We ran ωB97X-D3(BJ) on the transition state of the gas-phase protolysis MoCl4 + CH3SH → Mo(CH3S)Cl3 + HCl (triplet path) and found that its absolute frequency of the imaginary mode is 729 cm⁻¹, its net charge of the first reactant fragment from Hirshfeld population analysis is -0.15 e and its net spin population on the first reactant fragment is 1.96.

We ran ωB97M-V/SMD//B3LYP-D4 on the seventh transition state in the aqueous cleavage of the Si-N bond of Si(NH2)2-NH in the ring Si(NH2)2NH(SiH2NH)3 (a cluster model of silicon nitride) by water (helped by H3PO4) (3 further explicit waters, etchant at 1 mol/L, associative path; at this point: H transfer) and found that its Wiberg bond order (WBO) of the silicon–nitrogen bond to the leaving group is 0.47, its net atomic charge of the silicon centre from intrinsic atomic orbitals is 1.74 e and its net atomic charge of the leaving N from IAO population analysis is -0.95 e.

When a Ru(Ti) center in rutile TiO2 in P42/mnm (net spin 2 μB at charge 0 and 1 μB at charge -1) is calculated with DD-r2SCAN + one-dimensional multiphonon theory with HSE06 coupling (remark: depends on the cell's size; from an extrapolated curve; such values missed their lab check badly, and real capture can be far faster), the electron capture cross section by direct multiphonon emission at 300 K for the defect in charge state 0 is 2.7e-17 cm².

We ran G0W0@ωB97X-D3(BJ)//ωB97X-D3(BJ) on gaseous MnCl(CO)2 (name: dicarbonylchloromanganese) (remark: not checked against measurements) and found that its ionization energy of occupied level 1, counted from the highest, degenerate levels grouped is 7.1 eV, its ionization energy of occupied level 2, counted from the highest, degenerate levels grouped is 9.1 eV, its ionization energy of occupied level 3, counted from the highest, degenerate levels grouped is 9.7 eV, its ionization energy of occupied level 4, counted from the highest, degenerate levels grouped is 10.2 eV, its ionization energy of occupied level 5, counted from the highest, degenerate levels grouped is 10.7 eV and its ionization energy of occupied level 6, counted from the highest, degenerate levels grouped is 11.3 eV.

We ran DFT-HSE06 on the (Al(Zr) + Sc(Zr)) complex in monoclinic ZrO2 (charge -1, spin 1/2, about C1 symmetry) (remark: this charge is never the stable one) and found that its combined contribution of all aluminum atoms to the net spin magnetisation is -0.01 electrons, its combined contribution of all oxygen atoms to the net spin magnetisation is 1.03 electrons, its combined contribution of all scandium atoms to the net spin magnetisation is -0.01 electrons and its combined contribution of all zirconium atoms to the net spin magnetisation is -0.01 electrons.

When InSb in F-43m (in shear on (111) along [-1-12], other stresses relaxed) is calculated with DFT-r2SCAN, the shortest interatomic distance d(In–Sb) at the highest stress for pairs that were neighbours before straining is 2.8 Å and the maximum In–Sb bond length at peak stress (bonds as defined in the unstrained crystal) is 2.96 Å.

When gaseous Htfac (name: trifluoroacetylacetone (enol)) is calculated with binary-encounter-Bethe (BEB) theory on G0W0 levels//ωB97X-D3(BJ) (remark: not checked against measurements), the Maxwell-averaged electron ionisation rate coefficient ⟨σv⟩ at Te = 2 eV is 1.8e-16 m³/s, the Maxwell-averaged electron ionisation rate coefficient ⟨σv⟩ at Te = 3 eV is 1.7e-15 m³/s, the Maxwell-averaged electron ionisation rate coefficient ⟨σv⟩ at Te = 5 eV is 1.3e-14 m³/s and the Maxwell-averaged electron ionisation rate coefficient ⟨σv⟩ at Te = 10 eV is 8.5e-14 m³/s.

We ran PBE0-D3(BJ)/SMD//B3LYP-D4 on the oxidation by aqueous H2O2 of the Si–Si bond in silicon modeled as a Si(OH)3–Si(SiH3)3 cluster (3 further explicit waters, etchant at 1 mol/L, multistep oxidation) (remark: this method missed its lab check; the change with temperature is unreliable) and found that its log10 of the reaction rate per bond in 1/s from the Eyring equation at 80 °C with 1 M etchant is -0.8.